DFT results

When La3Ir2 (R-3) (r2SCAN structure) is calculated with r2SCAN + Boltzmann transport with a constant mean free path (remark: this method missed its lab check; the structure isn't fully relaxed), the single-band carrier concentration at 295 K from the absolute value of the mean R<sub>H</sub> is 1.26 ×10²² cm⁻³ and the Hall-effect mobility at 295 K per nm of carrier mean free path is 1.69 cm²/Vs.